Formula & Space group & Case & Functional & Remark & Result \\
\hline
L21 ScNi2Ga & - & (111)-oriented single crystal, current direction [10-1], completely diffuse boundary scattering at the surfaces & r2SCAN + a Boltzmann size-effect model & not checked against measurements; its bulk resistivity comes from a calculation that missed its lab check & thin-film resistivity at 295 K (5 nm thick) 34.2 μΩ cm; thin-film resistivity at 295 K (10 nm thick) 27.5 μΩ cm; thin-film resistivity at 295 K (20 nm thick) 24.3 μΩ cm \\
wurtzite GaN with B on 8.33% of the cation sites & - & (0001) film at -3% biaxial strain, one quasi-random Ga44B4N48 cell, lowest unconstrained path found for polarization reversal in 48 formula units & r2SCAN+rVV10 & - & volume per cation site (at the transition state) 21.16 Å³; c/a ratio (at the transition state) 1.755; calculated band gap (at the transition state) 2.46 eV \\
methylated amorphous SiO2 (a model of SiOCH), with 2.8 Si-CH3 and 1.4 OH per nm² & - & reaction [C5H9O2]* + Ru(EtCp)2 → EtCp* + [C5H9O2]Ru(EtCp) (Ru(EtCp)2 = bis(ethylcyclopentadienyl)ruthenium) at a full inhibitor layer of pivalic acid (bound by tBuCOOH + OH* → C5H9O2* + H2O; 0.7 per nm²), 1.45 nm² cell, gas at 10 Pa & transition-state theory on optB88-vdW//r2SCAN+rVV10 & not checked against measurements; a higher saddle may lie on the way; from a constrained structure, not a true saddle; one patch of a glass that a learned potential made; the slab may have a lower form; with estimated vibrations & log10 of the net rate per site in s⁻¹, ignoring competing reactions (150 °C) -39.2; log10 of the net rate per site in s⁻¹, ignoring competing reactions (250 °C) -31.9; log10 of the net rate per site in s⁻¹, ignoring competing reactions (350 °C) -27.0 \\
inverse spinel Zn2SnO4 & P4122 & Y_Zn, occupying the 4c position with 4 neighbouring O at an average of 1.99 Å, chemical potentials 0 eV (Y) and 0 eV (Zn) measured from their elemental values & r2SCAN with HSE06 band edges & not checked against measurements & formation energy with Fermi level at valence band top (charge +1) -7.18 eV; formation energy with Fermi level in mid gap -5.55 eV \\
TiC & Fm-3m & Ru diffusing by the vacancy mechanism, substitutional on the Ti site, paired with V_Ti & RPBE on r2SCAN geometries & not checked against measurements & solute-vacancy binding energy (positive if they attract) 0.69 eV \\
breakdown of B2 already adsorbed on mixed aluminum/scandium-terminated Al3Sc(111) into 2 adsorbed boron atoms & - & - & RPBE//rev-vdW-DF2 & not checked against measurements; the surface itself rearranges; an adsorbed atom has sunk below the surface & reaction energy (each species adsorbed separately) 0.95 eV \\
bare W(110) slab & - & reaction HfCp(NMe2)3 → Hf(C5H5)(NMe2)2* + NMe2* (HfCp(NMe2)3 = (cyclopentadienyl)tris(dimethylamido)hafnium) at a full inhibitor layer of butyl(dimethylamino)dimethylsilane (bound by SiMe2(nBu)(NMe2) → SiC8H20N* + ½ H2; 2.0 per nm²), 1.48 nm² of surface per supercell & r2SCAN+rVV10 & not checked against measurements; from a constrained structure, not a true saddle & transition-state energy (relative to the separated reactants) 3.33 eV; activation barrier (from the adsorbed state) 4.33 eV; shift of the transition-state energy by the inhibitor (inhibited less uninhibited surface, each at its best site) 6.30 eV \\
AlN(0001) with 0.75 ML NH2 and 0.25 ML NH3 together capping every top Al atom & - & C atom (bonded to 3 H and Ga; one of 3 alike) of intact adsorbed GaMe3, surface coverage 1.00 nm⁻² & PBEsol ΔSCF on r2SCAN+rVV10 geometries & its lab check passed, but had no case like this; the slab has an unscreened polarization field; the slab's own field lowers the top's lines by roughly 0.55 eV against the substrate's & core-level C 1s binding energy (from the vacuum level of the adsorbate-free surface, calibrated to one measured line) 287.53 eV \\
HfO2 & Pca21 & C on O's site next to interstitial H, charge -3, at a 4-fold site of O, C1 symmetry, local vibrational mode: the 3rd highest of 4 & HSE06 at r2SCAN's lattice & - & harmonic wavenumber 1093 cm-1 \\
gaseous BBr2 & - & name: boron dibromide & ωB97X-D3(BJ) & - & harmonic wavenumber (mode 1 of 3 in ascending order) 175 cm-1; harmonic wavenumber (mode 2 of 3 in ascending order) 572 cm-1; harmonic wavenumber (mode 3 of 3 in ascending order) 879 cm-1 \\
TiO2 in the rutile structure with In on 1 of the Ti sites and Li on 1 of the interstitial sites in 8 formula units & - & most stable configuration found, cell and ions fully relaxed, P1 symmetry, ideal rutile axes (a ≤ b) & GGA-PBEsol & the same calculation in r2SCAN+rVV10 missed its lab check; functionals disagree on how polar it is; the cell is polar, so this may be a frozen ferroelectric's response; undoped rutile TiO2 comes out much too soft & soft-mode frequency along a 62 cm-1; soft-mode frequency along b 62 cm-1; soft-mode frequency along c 112 cm-1; soft-mode share of the ionic permittivity along a 0.19; soft-mode share of the ionic permittivity along b 0.16; soft-mode share of the ionic permittivity along c 0.25 \\
amorphous ternary oxide containing indium and gallium in a mole ratio of 1 to 1 & - & In atom (bonded to 6 O at 2.13 to 2.25 Å), pristine structure from quench run 3 & r2SCAN with semicore states & such values missed their lab check, which had only other elements; a learned potential made the glass & quadrupole coupling C_Q of ¹¹⁵In -110 MHz \\
gaseous Os(OH)2 & - & name: dihydroxoosmium & ωB97M-V//ωB97X-D3(BJ) & not checked against measurements; a ground state's spin is unsure & adiabatic ionization energy 8.11 eV \\
bare Mo(110) slab & - & reaction MoCl5 → MoCl5* (between the inhibitors) at a full inhibitor layer of butylamine (bound by BuNH2 → C4H10N* + ½ H2; 5.9 per nm²), 1.54 nm² surface unit cell, gas-phase pressure of 10 Pa & transition-state theory on r2SCAN+rVV10 & not checked against measurements; each molecule is taken to wait as the bound ion; from a constrained structure, not a true saddle; the adsorbed precursor is ionized, so this holds only at about one per cell; the inhibitors move aside, over an unknown barrier; the top may be a constrained point on the way into the layer; with estimated vibrations & log10 of the prefactor of the reaction from the adsorbed state in s⁻¹ (400 °C) 12.2; log10 of the rate constant of the reaction from the adsorbed state in s⁻¹ (400 °C) -2.9 \\
the gas-phase dissociation RuOI2 → RuOI + I & - & - & r2SCAN-D4//ωB97X-D3(BJ) & not checked against measurements; a ground state's spin is unsure & bond dissociation energy at 0 K 2.54 eV \\
tetragonal P4mm PbTiO3(001) slab between two Ru-terminated RuAl(001) contacts held at the same potential & - & abrupt interfaces, CsCl-type RuAl strained to match a single-domain, TiO2-terminated film of 17 cation planes, numbered from the film face carrying negative bound charge & r2SCAN+rVV10 & not checked against measurements; the electrode is strained by up to 8.0% & out-of-plane polar cation-anion offset in cation plane 1 0.29 Å; out-of-plane polar cation-anion offset in cation plane 2 0.36 Å; out-of-plane polar cation-anion offset in cation plane 3 0.29 Å; out-of-plane polar cation-anion offset in cation plane 4 0.37 Å; out-of-plane polar cation-anion offset in cation plane 5 0.29 Å; out-of-plane polar cation-anion offset in cation plane 6 0.37 Å \\